## MoAu2Ag (P4/mmm, No. 123)
DFT-LDA results
remark: doubtful: it includes the strain energy of another functional's geometry
ΔE_f: 0.09 eV/atom